r²SCAN gives a Cl_i center in zincblende zinc selenide [F-43m] a nearest-neighbour Cl–Zn distance, charge state +1 of 2.29 angstrom and a nearest-neighbour Cl–Zn distance, charge state -1 of 2.41 angstrom.